compound	symmetry	case	theory	remark	result
(110) TiMoC surface	I4_1md	6.0-Å-thick slab	PET-OMat-S (machine-learned potential)	-	γ_surf 2.67 J/m^2
LiNbO3-type magnesium titanium trioxide	-	iron incorporated on the magnesium sublattice, 1 out of 8	PBEsol+DMFT	-	long-time d-shell moment in the paramagnet (maximum over sites) 3.822 Bohr magnetons; maximum short-time (τ = 0) d-shell moment 3.856 Bohr magnetons
Fe4Pt2Pd2Ni	C2/m	(100) surface, 5.4 Å film	DFT-r2SCAN	-	work function 4.39 eV
Ag4Cu3	I4mm	neutral Ag vacancy (next to 8 Ag and 5 Cu), 35-atom cell, Ag-rich	DFT-r2SCAN	-	formation enthalpy 0.97 eV
cubic rubidium hexafluorotitanate(IV)	-	neutral titanium-site vacancy, simulation box of 36 atoms	TASK	-	total spin magnetic moment of the cell 2 Bohr magnetons; largest single-site spin moment (m_max) 0.670 Bohr magnetons
PdAu2In	I-4m2	-	PET-OMAD-S (machine-learned potential)	-	lowest ω_opt(Γ) (< 0 if imaginary) 81.25 1/cm
(11-20) CsGeBiBr6 surface	P312	14.5-Å-thick slab	DFT-PBEsol	-	EA 3.71 eV
MoIr7	Fm-3m	neutral Ir vacancy (next to 10 Ir and 2 Mo), 32-atom cell	DFT-PBEsol	-	density of states within about 0.4 eV of the Fermi energy 0.822 states/eV per atom
Zr2IrZn	P2_1/m	-	MACE-MPA-0 (machine-learned potential)	-	Voigt–Reuss–Hill shear modulus 44.35 GPa; Young's modulus (Voigt–Reuss–Hill average) 118.7 GPa; Poisson's ratio (Hill) 0.338; speed of sound (longitudinal, polycrystalline) 4.332 km s⁻¹; shear sound speed (polycrystalline) 2.145 km s⁻¹; θD from the mean sound velocity 268.9 K
ordered Hf0.75Ti0.25Se2	R-3m	two-dimensional crystal, 2-layer	HSEsol	-	EA 5.20 eV
(001) tetragonal scheelite lutetium orthoniobate surface	-	10.7-Å-thick slab	HISS	-	EA 3.02 eV
Y2HfRh2	P4/mbm	(100) surface, 6.9 Å film	DFT-r2SCAN	-	average nearest-neighbor distance 2.707 Å; geometric slab thickness excluding atomic radii 5.905 Å; minimum atomic pair distance r_min 2.553 Å
VMoNi12InGa	I4mm	-	PET-OMat-S (machine-learned potential)	-	bulk elastic modulus 188 GPa
ordered Mg0.25Zn0.75Se0.25Te0.75	Cm	neutral selenium-on-tellurium antisite (next to 2 Mg and 2 Zn), simulation box of 32 atoms	r2SCANh	-	calculated maximum gap around the Fermi energy 2.049 eV; calculated gap between the highest occupied and lowest unoccupied levels 2.049 eV
InSbS	C2/m	sheet, 4 layers	HSE06+D3	-	E_vac − E_VBM 5.42 eV
(111) Ni6BSn2 surface	Fm-3m	8.7-Å-thick slab	DFT-HSE06	-	calculated E_gap 0.00 eV
BaSr3S4	P4/mmm	(110) surface, 15.2 Å film	PBEsol+D3(BJ)	-	EA 1.77 eV
(001) La2PtN2 surface	I4/mmm	12.6-Å-thick slab	DFT-HSE06	-	calculated E_gap 0.21 eV
(100) Ta8Pd surface	I4/mmm	9.6-Å-thick slab	DFT-HSE06	doubtful: it includes the strain energy of another functional's geometry	γ_surf 3.31 J/m^2
Ba5SbP2	Fmmm	-	DFT-r2SCAN	-	lattice parameter along the a axis 12.58 Å; b 12.58 Å; c-axis length 15.41 Å
La2YLuO6	P2_1/c	europium incorporated on the lanthanum sublattice, 1 out of 8	DFT-PBEsol	-	calculated maximum gap around the Fermi energy 3.579 eV; calculated gap between the highest occupied and lowest unoccupied levels 0.000 eV
γ-gallium monoselenide	-	ruthenium incorporated on the gallium sublattice (site 2 of 2), 1 out of 14	DFT (LDA)	-	calculated gap between the highest occupied and lowest unoccupied levels 0.000 eV
AgS2	Fmmm	two-dimensional crystal, 2-layer	DFT (LDA)	-	E_vac − E_VBM 5.46 eV
TaCo3	I4/mmm	(100) surface, 7.2 Å film	DFT-PBEsol	-	γ_surf 3.20 J/m^2
(100) LaCoBN surface	P4/nmm	16.6-Å-thick slab	DFT-PBEsol	-	work function 3.08 eV
TiNi4Cu3	Fmmm	vanadium incorporated on the titanium sublattice, 1 out of 4	r2SCAN+SOC	-	ΔE_sub 0.84 eV
Ta7WC4	Pm	neutral tantalum-site vacancy (site 3 of 7), simulation box of 24 atoms	DFT-PBEsol	-	density of states within about 0.4 eV of the Fermi energy 0.418 states/eV per atom
In4Ga2AlAs7	R3m	neutral Al-on-Ga antisite (site 1 of 2), 56-atom cell, from the pure elements	DFT-r2SCAN	-	formation enthalpy -0.36 eV
La8P4S3	C2/m	-	r2SCAN+D4	-	volume 28.1 A^3/atom
(110) MoMn2Al surface	Fm-3m	4.1-Å-thick slab	DFT (LDA)	doubtful: it includes the strain energy of another functional's geometry	γ_surf 2.34 J/m^2
Nb3VTe8	-	Sb substituting for Te (next to 2 Nb and 1 V) in a sheet, 4.17% Sb	DFT-r2SCAN	not the ground state; doubtful: the cells may differ in a second way, such as a distortion that only some of them made, so their differences needn't come from the stated change	density of states within about 0.4 eV of the Fermi energy 0.426 states/eV per atom; DOS spin polarization near EF 16.11 %; total spin magnetic moment of the cell 6.925 Bohr magnetons; largest single-site spin moment (m_max) 2.178 Bohr magnetons
Cs2MgCl4	I4/mmm	(100) surface, 10.1 Å film	N12-SX	-	EA 1.14 eV